| Crystal | Symmetry | Case | Theory | Remark | Formation energy E$_{f}$ [eV] |
|---|---|---|---|---|---|
| Pt2BiSb | P-6m2 | neutral Bi-on-Sb antisite, 32-atom cell, from the pure elements | MACE-MPA-0 (machine-learned potential) | - | 0.18 |
| orthorhombic GeAl$_{2}$O$_{4}$ | Ama2 | neutral native Ge interstitial, relative to the pure elements, supercell of 42 atoms | rVV10 | doubtful: it includes the strain energy of another functional's geometry | 3.89 |
| monoclinic K$_{2}$PbZrTe$_{4}$ | P2/m | neutral antisite Pb on the Te sublattice (next to 3 K, 1 Pb and 2 Zr), relative to the pure elements, supercell of 32 atoms | DFT-PBEsol | - | 2.64 |
| monoclinic La$_{3}$Ag$_{5}$Zn$_{6}$ | C2/m | neutral C interstitial, relative to the pure elements, supercell of 28 atoms | r²SCAN+D3(BJ)-ATM | doubtful: it includes the strain energy of another functional's geometry | 1.81 |
| PtNi5Ga2 | I4/mmm | neutral Ni vacancy (next to 4 Ga and 8 Ni), 32-atom cell, from the pure elements | DFT (r2SCAN) | - | 1.40 |
| monoclinic SnGe$_{4}$Si | Pm | neutral antisite Si on the Sn sublattice (next to 4 Ge), relative to the pure elements, supercell of 24 atoms | BEEF-vdW | doubtful: it includes the strain energy of another functional's geometry | -0.32 |
| tetragonal Mg$_{2}$PdZn$_{5}$ | I4/mmm | neutral missing Pd atom, relative to the pure elements, supercell of 32 atoms | DFT (r2SCAN) | - | 1.76 |
| Sr2Zn7In | P-4m2 | neutral Sr vacancy, 30-atom cell, from the pure elements | hybrid DFT (HSE06) | doubtful: it includes the strain energy of another functional's geometry | 3.00 |